Formula, Space group, Case, Functional, Remark, net magnetic moment μ [Bohr magnetons per atom]
Co4Pt, I4/m, "(110) surface, 4.0 Å film", DFT-PBEsol, -, 1.60
CoCu4, -, "slab cut parallel to the (0001) plane, around 10 Å thick, {111} surface in the parent cubic setting, substitutional Ru on the outermost Cu sites", rVV10+SOC, -, 0.43
Ir2Co3PtAl2, Pmmm, -, DFT-PBEsol, -, 0.59
VRuCoGa (110), P4mm, slab thickness = 4.2 Å, rev-vdW-DF2, -, 0.00
Hf2Ni2Ga, -, "slab cut parallel to the (101) plane, ~12 Å thick, indexed on the ordered crystal's axes, outermost Ni replaced by Fe", DFT-HSE06, -, 0.10
MgMnAu2, Fm-3m, -, DFT-HSE06, -, 1.15
Fe3Pt4Ni4, Immm, -, DFT-r2SCAN, -, 1.27
CoPt2O6, -, "slab cut parallel to the (10-10) plane, ~13 Å thick, indexed on the ordered crystal's axes, outermost O replaced by S", DFT-HSE06, -, 0.41
Ru4FeGa5 (110), P4/mmm, slab thickness = 8.4 Å, HSE03, -, 0.39
MnPd4Cu4, -, "slab cut parallel to the (110) plane, ~11 Å thick, indexed on the ordered crystal's axes, outermost Cu replaced by Ag", DFT-PBEsol, -, 0.48
TiMnIrSn (110), F-43m, slab thickness = 6.5 Å, DFT-r2SCAN, doubtful, 0.95
FePt2Ni, -, "slab cut parallel to the (100) plane, approximately 9 Å thick, with Ru on the outermost Fe sites", rev-vdW-DF2, -, 0.81